Q: What does r2SCAN on HSE06 geometries give for interstitial N in monoclinic zirconia (charge -2, spin 1/2, about C1 symmetry, nucleus: Zr with 7 O at 2.08 to 2.40 Å and 1 N at 2.12 Å, 2.12 Å from the atom with the most spin) (remark: this charge is never the stable one)?
A: The quadrupole coupling eQVzz/h of ⁹¹Zr is 30.4 MHz and the net spin on the atom (in its Voronoi cell) is -0.018 electrons.

Q: What does r2SCAN on HSE06 geometries give for a Si vacancy defect in zircon (ZrSiO4) (charge -3, spin 1/2, about Cs symmetry, nucleus: Zr with 8 O at 2.06 to 2.27 Å, 2.06 Å from the atom with the most spin) (remark: this charge is never the stable one; the sign means little, as η is near 1)?
A: The quadrupole coupling eQVzz/h of ⁹¹Zr is 27.1 MHz.

Task: estimate the PBEsol on HSE06 geometries result for a Hf vacancy defect in HZO [Pc] (polar orthorhombic phase, Hf and Zr in alternate (001) planes, charge -1, spin 1/2, about C1 symmetry, nucleus: Zr with 7 O at 2.05 to 2.33 Å, 4.18 Å from the atom with the most spin) (remark: the state is in doubt).
Answer: quadrupole coupling eQVzz/h of ⁹¹Zr -25.2 MHz and net spin on the atom (in its Voronoi cell) 0.000 electrons

Task: estimate the DD-PBE0 on HSE06 geometries result for Zr on Si's site in beta-Si3N4 [P63/m] (charge -1, spin 1/2, about Cs symmetry, nucleus: Zr with 5 N at 2.02 to 2.70 Å, part of the defect and with the most spin) (remark: not checked against measurements).
Answer: quadrupole coupling eQVzz/h of ⁹¹Zr -42.3 MHz